Computed values

| Compound | Case | Theory | Workfunction [eV] |
|---|---|---|---|
| TiTaAl | (10-10) film, about 8 Å thick, with In for the outermost Al | HSE | 4.09 |